1. orthorhombic intermetallic Sc3HfBi4 (space group Cmmm): r2SCAN+rVV10 Bi 6p-band center vs. EF (occupied states) -3.11 eV
2. KNiUS4 (space group P21/m): DFT (r2SCAN) U 5f-band center vs. EF (occupied states) -0.93 eV, 3p-projected electron count per S site in the occupied bands 4.5, S 3p-band center vs. EF (occupied states) -3.04 eV
3. monoclinic La6SiSb2S3 (space group C2/m): r2SCAN+rVV10 Sb 5s-band center vs. EF (occupied states) -9.03 eV, 5p-projected electron count per Sb site in the occupied bands 3.6, Sb 5p-band center vs. EF (occupied states) -2.19 eV, 3p-projected electron count per S site in the occupied bands 4.6, S 3p-band center vs. EF (occupied states) -4.27 eV
4. rhombohedral Y8GeTe4Se3 (space group R-3m): r2SCAN+rVV10 Te 5s-band center vs. EF (occupied states) -12.62 eV, 5p-projected electron count per Te site in the occupied bands 4.6, Te 5p-band center vs. EF (occupied states) -4.23 eV, 4p-projected electron count per Se site in the occupied bands 4.6, Se 4p-band center vs. EF (occupied states) -5.30 eV
5. monoclinic La6Sb3As2Te (space group C2/m): r2SCAN+rVV10 Sb 5p-band center vs. EF (occupied states) -2.06 eV, 4s-projected electron count per As site in the occupied bands 1.5, As 4s-band center vs. EF (occupied states) -10.32 eV, 4p-projected electron count per As site in the occupied bands 3.8, As 4p-band center vs. EF (occupied states) -2.32 eV, 5s-projected electron count per Te site in the occupied bands 1.6
6. TiV2Se4S2 (space group P3m1): r2SCAN+rVV10 S 3p-band center vs. EF (occupied states) -3.09 eV
7. monoclinic barium lanthanum antimonide (BaLa5Sb6) (space group C2/m): r2SCAN+rVV10 Sb 5s-band center vs. EF (occupied states) -7.95 eV, 5p-projected electron count per Sb site in the occupied bands 4.0, Sb 5p-band center vs. EF (occupied states) -1.13 eV
8. tetragonal silver gallium telluride (Ag4GaTe5) (space group I4/m): r2SCAN+rVV10 Te 5s-band center vs. EF (occupied states) -11.37 eV, 5p-projected electron count per Te site in the occupied bands 4.4, Te 5p-band center vs. EF (occupied states) -2.91 eV
9. TmCuAs2 (space group P4/nmm): DFT (r2SCAN) As 4p-band center vs. EF (occupied states) -3.40 eV
10. rhombohedral lanthanum bismuth antimonide (La2BiSb) (space group R-3m): r2SCAN+rVV10 Bi 6p-band center vs. EF (occupied states) -1.57 eV, 5s-projected electron count per Sb site in the occupied bands 1.5, Sb 5s-band center vs. EF (occupied states) -8.55 eV, 5p-projected electron count per Sb site in the occupied bands 3.8, Sb 5p-band center vs. EF (occupied states) -1.75 eV
11. cubic indium telluride (InTe) (space group Pm-3m): r2SCAN+rVV10 Te 5p-band center vs. EF (occupied states) -2.52 eV
12. 312 MAX phase SnHf3C2: DFT (r2SCAN) C 2p-band center vs. EF (occupied states) -3.73 eV